Computed values

wurtzite GaN, substitutional iron on the gallium site paired with substitutional tin on the gallium site, charge 0, spin 2, about Cs symmetry, nucleus: Ga with 4 N at 1.90 to 1.97 Å, 3.2 Å from the atom with the most spin, mean of 2 alike | PBEsol on HSE06 geometries (remark: the isotropic part lacks core polarization) | Fermi contact term for ⁶⁹Ga 10.1 MHz | ⁶⁹Ga anisotropic hyperfine parameter b (A∥ = a + 2b) 0.62 MHz